Calculated properties

r²SCAN gives the (010) surface plane of Cu$_2$S$_2$SeSi (Imm2) (slab thickness = 16.5 Å) a calculated minimum direct energy gap of 0.621 eV. r²SCAN predicts that the (11-20) surface of SnSi3CGe3 (R3m) (7.6 Å film) (remark: doubtful: the gap is so narrow that the bands may be crossed or inverted) has a calculated minimum direct energy gap of 0.249 eV.